First-principles data

Within r2SCAN meta-GGA, an O atom (bonded to 2 In, 1 Ga and 1 Zn; 3.20 Å from the defect) at an O vacancy (charge +2; the missing O was bonded to 1 Ga and 3 Zn; nearest metals Zn at 2.1 Å, Zn at 2.6 Å, Zn at 2.7 Å, Ga at 2.9 Å and In at 3.5 Å) in amorphous InGaZnO₄ (a-InGaZnO₄) (remark: not checked against measurements; a learned potential made the glass; without the cell's charged background, about 0.2 eV higher per unit of positive charge; with the core hole its sign may differ) is found to have an initial-state O 1s core-level binding energy shift relative to the O average in the defect-free film of 0.56 eV and a change in the atom's initial-state O 1s binding energy on introducing the defect of 0.05 eV.